DFT results

At the HSE level, tetragonal Sr$_2$BaIn (space group P4mm) shows a ΔH$_f$ of -0.3 eV per atom.

According to GGA-PBEsol, monoclinic Ag$_6$In (space group C2/m) has a ΔH$_f$ of 0.0 eV per atom.

At the r²SCAN level, SrGaH5 (space group P21) shows a ΔH$_f$ of -0.3 eV per atom.

According to GGA-PBEsol, antiperovskite Fe$_3$PdN has a ΔH$_f$ of -0.2 eV per atom.

According to GGA-PBEsol, hexagonal Ti$_2$W$_3$C$_2$N$_3$ (space group P$\bar{6}$m2) has a ΔH$_f$ of -0.7 eV per atom.

At the PET-OMat-S (machine-learned potential) level, cubic Pb$_5$Si$_3$ (space group P$\bar{4}$3m) shows a ΔH$_f$ of 0.4 eV per atom.

According to optPBE-vdW, monoclinic ScSbTi$_4$O$_{11}$ (space group Cm) has a ΔH$_f$ of -3.0 eV per atom.

According to MACE-MPA-0 (machine-learned potential), cubic Cr$_2$MoFe (space group Fm$\bar{3}$m) (remark: not the ground state) has a ΔH$_f$ of 0.2 eV per atom.

At the HSE level, tetragonal Cu$_2$SnGeTe$_4$ (space group I$\bar{4}$2m) shows a ΔH$_f$ of -0.1 eV per atom.

At the r2SCAN+SOC level, orthorhombic Ti$_2$TaSn (space group Cmcm) shows a ΔH$_f$ of -0.3 eV per atom.

According to GGA-PBEsol, NbMo3CN (space group Imm2) has a ΔH$_f$ of -0.4 eV per atom.

According to GGA-PBEsol, trigonal NbMo$_7$C$_4$ (space group P3m1) has a ΔH$_f$ of -0.2 eV per atom.

At the MS0 level, trigonal GaAl$_3$N$_2$P$_2$ (space group P3m1) shows a ΔH$_f$ of -0.6 eV per atom.

At the optB88-vdW level, orthorhombic Au$_3$Cu (space group Cmmm) shows a ΔH$_f$ of 0.0 eV per atom. Experiment gives Au3Cu (phase not stated) a formation enthalpy of -16.1 kJ/mol, or -0.0417 eV/atom (298 K).

According to optB88-vdW, monoclinic Rb$_2$AuAgSe$_2$ (space group C2/m) has a ΔH$_f$ of -0.8 eV per atom.

According to MS0, triclinic Sr$_5$Ca$_3$Ru$_2$N$_8$ (space group P1) (remark: doubtful: it includes the strain energy of another functional's geometry) has a ΔH$_f$ of -0.5 eV per atom.

According to GGA-PBEsol, KBa2BiO (space group P4/mmm) has a ΔH$_f$ of -1.5 eV per atom.

At the PET-MAD-S 1.6 (machine-learned potential) level, rhombohedral YNbP$_2$ (space group R$\bar{3}$m) shows a ΔH$_f$ of -1.3 eV per atom.

At the MACE-MPA-0 (machine-learned potential) level, monoclinic Rb$_2$AgInBr$_4$ (space group P2/m) shows a ΔH$_f$ of -1.2 eV per atom.

According to rev-vdW-DF2, trigonal SnPtS$_4$ (space group P3m1) (m/n superlattice, m = 1, n = 1) has a ΔH$_f$ of -0.5 eV per atom.

According to r2SCAN+SOC, cubic Hf$_2$RuPd (space group Fm$\bar{3}$m) has a ΔH$_f$ of -0.7 eV per atom.

At the GGA-PBEsol level, monoclinic Li$_2$Ga$_2$S$_2$TeSe (space group C2) shows a ΔH$_f$ of -0.9 eV per atom.

At the TM level, tetragonal Rb$_2$KNbO$_4$ (space group I$\bar{4}$2m) shows a ΔH$_f$ of -2.2 eV per atom.

At the r²SCAN level, tetragonal InGa$_4$As$_5$ (space group I$\bar{4}$m2) shows a ΔH$_f$ of -0.4 eV per atom.

According to SevenNet-0 (machine-learned potential), orthorhombic Li$_2$AgPSe$_2$S$_2$ (space group Fmm2) has a ΔH$_f$ of -0.6 eV per atom.

At the BEEF-vdW level, CuSn5 (space group Cmmm) shows a ΔH$_f$ of 0.1 eV per atom.

According to GGA-PBEsol, orthorhombic Y$_5$AlN$_6$ (space group Cmmm) has a ΔH$_f$ of -1.6 eV per atom.

According to optB88-vdW, BaRh2GaAs (space group I4mm) has a ΔH$_f$ of -0.7 eV per atom.

According to GGA-PBEsol, trigonal Ca$_2$AuZn$_6$ (space group P$\bar{3}$m1) has a ΔH$_f$ of -0.3 eV per atom.

According to r²SCAN, CsBaSb (space group P4/nmm) has a ΔH$_f$ of -1.0 eV per atom.

At the WC level, Al2TeSSe (space group Cc) (remark: doubtful: it includes the strain energy of another functional's geometry) shows a ΔH$_f$ of -0.7 eV per atom.

According to HSE, ZnHg3SSeTe2 (space group Cm) has a ΔH$_f$ of -0.4 eV per atom.